Computed values

Q: What does r2SCAN+SOC give for a substitutional tungsten impurity at the tantalum site (next to 6 Mo and 2 Ta) in trigonal Ta-Mo compound Ta2Mo [No. 164] (1 out of 24)?
A: The density of states within about 0.4 eV of the Fermi energy is 0.914 states/eV per atom.

Q: What does SOGGA give for monoclinic indium selenide (In2Se) [No. 11]?
A: The density of states within about 0.4 eV of the Fermi energy is 0.307 states/eV per atom.

Q: What does r²SCAN give for a neutral rhodium-on-iridium antisite defect in orthorhombic Mo-Ir-Rh compound Mo2IrRh5 [No. 38] (32-atom supercell)?
A: The density of states within about 0.4 eV of the Fermi energy is 0.764 states/eV per atom.

Task: estimate the GGA-PBEsol result for trigonal vanadium cobalt nickel silicide (V3CoNi2Si3) [No. 156].
Answer: density of states within about 0.4 eV of the Fermi energy 0.861 states/eV per atom

Task: estimate the MS-B86bl result for the neutral titanium vacancy (site 2 of 2) in tetragonal ordered Hf0.25Ti0.75N [No. 139] (32-atom supercell).
Answer: density of states within about 0.4 eV of the Fermi energy 0.363 states/eV per atom

Task: estimate the MVS result for Ca2PtPd3Ga4 [P-4m2].
Answer: density of states within about 0.4 eV of the Fermi energy 0.447 states/eV per atom

Task: estimate the GGA-PBEsol result for the neutral gallium vacancy in tetragonal Ti-Nb-Ga compound TiNb2Ga4 [No. 139] (28-atom supercell).
Answer: density of states within about 0.4 eV of the Fermi energy 0.539 states/eV per atom

Task: estimate the r2SCAN+SOC result for a neutral copper-on-bismuth antisite defect in tetragonal Pd-Cu-Bi compound Pd9CuBi2 [No. 123] (24-atom supercell).
Answer: density of states within about 0.4 eV of the Fermi energy 0.806 states/eV per atom

Task: estimate the LDA result for a substitutional antimony impurity at the platinum site in 1T-PtTe2 (1 out of 9).
Answer: density of states within about 0.4 eV of the Fermi energy 0.402 states/eV per atom

Q: What does rev-vdW-DF2 give for hexagonal Ca-Pd-Ga compound CaPd4Ga6 [No. 187]?
A: The density of states within about 0.4 eV of the Fermi energy is 0.358 states/eV per atom.

Task: estimate the LDA result for a neutral iridium-on-titanium antisite defect in tetragonal Ti-Ir compound Ti2Ir [No. 139] (27-atom supercell).
Answer: density of states within about 0.4 eV of the Fermi energy 0.673 states/eV per atom

Task: estimate the BEEF-vdW result for a substitutional phosphorus impurity at the carbon site (next to 3 Si and 1 W) in monoclinic WSi5C6 [No. 3] (1 out of 12).
Answer: density of states within about 0.4 eV of the Fermi energy 0.324 states/eV per atom